{"compound": "Ir (iridium)", "space_group": "Fm-3m, cubic", "system": "substitutional Re on the Ir site at the 1/2⟨110⟩ edge dislocation, Burgers vector 1/2⟨110⟩, line along ⟨112⟩, glide plane (111), one defect per 9.4 Å of line", "method": "PBEsol", "distance from Re to its nearest atom (at the core) [Å]": 2.58, "Löwdin charge of Re (at the core) [e]": 0.22, "distance of its best site from the core's centre [Å]": 1.3, "excess Voronoi volume of its best site in the clean core [%]": 5.8}